Calculated properties

a rearranged form of amorphous HfO2 with F, after adsorbing 5.0 HF per nm², 1.20 nm² cell / r²SCAN+rVV10 (remark: a rebuilt layer, which a real surface needn't reach; one patch of a glass that a learned potential made) / pre-modification mean Bader charge of surface F that becomes bonded to 1 added H: -0.77 e / post-modification mean Bader charge of surface F bound to 1 added H: -0.76 e / mean d(F–Hf) of intact back bonds, pre-modification, surface F receiving 1 added H: 2.095 Å / post-modification average F–Hf back-bond distance (unbroken bonds) at surface F sites with 1 added H: 2.155 Å
Ru(CO)4 adsorbed on Ru/Si-terminated CsCl-type RuSi(110) precovered with 4.1 I per nm², 0.97 nm² cell / rev-vdW-DF2 (remark: this method missed its lab check on clean surfaces) / E_ads (negative if bound): -2.33 eV
single-layer NbOI2-type NbOClI in which Cl and I occupy alternate bridge sites and each short metal pair straddles a bridging Cl, homogeneous ferroelectric switching, lattice constants fixed, s the path length over all atoms / r²SCAN+rVV10 (remark: not checked against measurements) / ferroelectric displacement of the metal cations along the M–O chain axis at s = 0.04 Å: 0.10 Å / ferroelectric displacement of the metal cations along the M–O chain axis at s = 0.07 Å: 0.08 Å / ferroelectric displacement of the metal cations along the M–O chain axis at s = 0.12 Å: 0.05 Å / ferroelectric displacement of the metal cations along the M–O chain axis at s = 0.17 Å: 0.02 Å / ferroelectric displacement of the metal cations along the M–O chain axis at s = 0.22 Å: 0.00 Å
AlN(0001) with 0.75 F per top-layer Al atom, surface Al atom (bonded to 3 N, and to Cl of the adsorbate; 1.7 Å below the adsorbate-free surface's top heavy atom; one of 2 alike) beside intact adsorbed AlCl3, surface concentration Γ = 1.00 nm⁻² / HSE06 ΔSCF on r²SCAN+rVV10 geometries (remark: its lab check passed, but had no case like this; the slab has an unscreened polarization field; partly dissociated, with a bond stretched by over 18%; the slab's own field lowers the top's lines by roughly 0.55 eV against the substrate's; its calibration, in a metal, may not carry over; at best metastable, as a reacted form is lower; a bond of the surface opens) / Al 2p3/2 BE (vs. E_vac of the adsorbate-free surface, one-point calibration to experiment): 80.23 eV
the reaction Co(tmeda)Cl2(g) + 3 Al(C2H5)3(g) → CoAl(s) + 2 AlCl(g) + 11 C2H4(g) + 2 HCN(g) + 15/2 H2(g), tmeda: tetramethylethylenediamine / ωB97M-V with measured sublimation enthalpies and rev-vdW-DF2's formation energy of the solid (remark: this method missed its lab check) / ΔH(298 K) of reaction: 12.72 eV
reaction Pt(CH3)3(Cp)* + H* → Pt(CH3)2(Cp)* + CH4* on Pt(111) / RPBE//rev-vdW-DF2 / activation barrier from reactants adsorbed at infinite separation: 1.31 eV
monoclinic Ga2O3, Bi_Ga defect, 1 × 10²⁰ charge-neutral defects per cm³ on octahedral gallium sites / HSE06 (partly with r²SCAN force constants) + T-matrix and Boltzmann transport (remark: the same calculation in r2SCAN missed its lab check; the longest shear waves are probably too slow) / mean phonon-defect scattering rate τ⁻¹ at a frequency of 1 THz: 2.3 ns⁻¹
amorphous ternary oxide containing gallium and zinc in a mole ratio of 1 to 2, O atom (neighbours Ga at 1.93 Å (which has 4 O), Ga at 1.97 Å (4 O), Zn at 2.05 Å (4 O), Ga at 2.08 Å (4 O); 2.69 Å from the defect) at an O vacancy (charge +2; the missing O was bonded to 2 Ga and 2 Zn; nearest metals Ga at 2.1 Å, Zn at 2.4 Å, Zn at 2.8 Å, Ga at 3.0 Å and Zn at 3.4 Å), broadening = 1 eV, energy calibrated to expt. ZnO peak / LAK with a full core hole on r²SCAN geometries (remark: not checked against measurements; a learned potential made the glass; includes a lasting rearrangement of the glass) / O K-edge absorption cross section at the 1st of 3 peaks: 1.43 Mb / peak absorption cross section at the oxygen K edge (2nd peak out of 3): 1.17 Mb / O K-edge NEXAFS cross section at the 3rd of 3 maxima: 0.41 Mb
the reaction SiCl4* → SiCl3* + Cl* on Si-terminated tetragonal WSi2(112) precovered with 9.6 CO per nm², 1.24 nm² cell / harmonic transition-state theory on RPBE//rev-vdW-DF2 (remark: the layer has a lower arrangement that the search missed; the barrier may be too high, as the path starts above the reactants' lowest state; the surface itself rearranges; counts from the reactant's rearranged layer; the top may be too high, as its layer is in a higher form than the reactant's; the search may have missed a lower arrangement of the layer; may include a further rebuilding of the surface; the layer is metastable; the barrier may be too low, as DFT didn't follow the whole path; may be too fast, as any rise to the separated fragments isn't counted) / log10 of the unblocked reaction probability per gas-surface encounter at 300 °C (no blocking by the layer): -19.9
the reaction Hf(N(CH3)2)4(NH3)* → Hf(N(CH3)2)4* + NH3* on Hf/N-terminated HfN(100) / r²SCAN+rVV10//rev-vdW-DF2 (remark: this method puts whole depositions too far uphill) / ΔE_rxn (species adsorbed separately): -0.75 eV
gas-phase reaction SiCl2(CH3)(N(CH3)2) + HCl → SiCl3N(CH3)2 + CH4 / ωB97X-D3(BJ) / activation entropy at 298 K and 1 bar relative to the separated reactants on the singlet surface: -159.1 J/(mol K) / ZPE contribution to ΔH‡ relative to the separated reactants on the singlet surface: 5.1 kJ/mol
low-cristobalite SiO2(101) (single-silanol coverage: 4.9 nm⁻²), band of the C-H stretch of CH bonded to two C and Ru (the lower in wavenumber of 2 such; 3 modes per cell) at the reacting site after the step Ru(chd)(CO)3 → Ru(chd)(CO)2* + CO (chd = 1,3-cyclohexadiene), 1.6 nm² supercell / DFT (PBEsol) (remark: the product may have lower forms) / mean length of the bonds involved in the stretch: 1.098 Å
zinc-blende CdTe (F-43m), Ru_Cd defect, spin magnetic moments of 4 and 3 μB in charge states 0 and -1, respectively / DD-r²SCAN (remark: such barriers missed their lab check, and real ones can be far lower) / classical barrier to electron trapping by the defect in charge state 0, from configuration-coordinate curves: 0.25 eV / Marcus barrier height for electron trapping at the defect with charge 0: 0.27 eV / Marcus hole-capture barrier, q = -1: 2.42 eV
HfO2 on Si(001), O atom (bonded to 4 Hf at 2.16 to 2.22 Å; 4.1 Å from the defect's centre; 3.5 Å into the amorphous HfO2 from the interface) at an O vacancy (charge 0; 1.0 Å into the amorphous HfO2 from the interface) in a stack / PBEsol ΔSCF on HSE06 geometries (remark: atoms' shifts narrowly missed their lab check; one small model of the interface) / O 1s binding energy shift relative to the average inside the defect-free amorphous HfO2: 0.45 eV / initial-state O 1s CLS vs. the mean line of the defect-free a-HfO2 interior: 0.54 eV / core-hole screening part of the oxygen 1s XPS peak shift from the mean position inside the defect-free amorphous HfO2 layer: -0.09 eV
Au(111) + 4.6 O/nm² (adsorbed on the bare surface), removal of one surface atom as Au(g), surface unit cell of 0.87 nm² / r²SCAN+rVV10 (remark: not checked against measurements; a rebuilt layer, which a real surface needn't reach; an upper bound) / E_rem, lowest value among the sites found, any ligands sourced from the surface: 4.04 eV
amorphous In-Ga-Zn oxide (In:Ga:Zn = 2:1:2), O atom (bonded to 2 In, 1 Ga and 1 Zn; 3.50 Å from the defect) at an O vacancy holding one H (charge -1; as H on metal; the missing O was bonded to 3 In and 1 Ga; nearest metals Ga at 1.8 Å, In at 2.2 Å, In at 2.4 Å, In at 2.5 Å and Ga at 3.4 Å) / LAK on r²SCAN geometries (remark: such values missed their lab check; a learned potential made the glass; it may ionize in a larger cell; metals trap two of the electrons, and in HSE06 such forms are almost never as stable as charge +1) / ¹⁷O quadrupolar coupling constant C_Q: 1.57 MHz